Simulation summary

O-atom transfer Ir(CH2CHCH2)(CO)2(g) + N2O(g) → IrO(CH2CHCH2)(CO)2(g) + N2(g) / ωB97X-D3(BJ) / Hirshfeld charge on the Ir in the first reactant: 0.00 e / N-O distance (reacting bond in the second reactant): 1.18 Å / N-O Mayer bond order (reacting bond in the second reactant): 1.74 / Hirshfeld charge on the N at the reaction site in the second reactant: 0.22 e
gas-phase oxidative insertion of Ir(Me-amd)(CO)2 into H2O to form IrH(Me-amd)(OH)(CO)2, Me-amd: N,N'-dimethylacetamidinate / ωB97X-D3(BJ) / Hirshfeld charge on the Ir in the first reactant: 0.06 e / O-H distance (reacting bond in the second reactant): 0.96 Å / O-H Mayer bond order (reacting bond in the second reactant): 1.00 / Hirshfeld charge on the O in the second reactant: -0.33 e